DFT (r2SCAN) gives CaFeGe2 in Cmcm, no. 63 a formation energy from the elements of -0.31 eV per atom.

DFT-PBEsol predicts that Ru4AgGa5 in P4/mmm has a bulk modulus B0 of 186 GPa.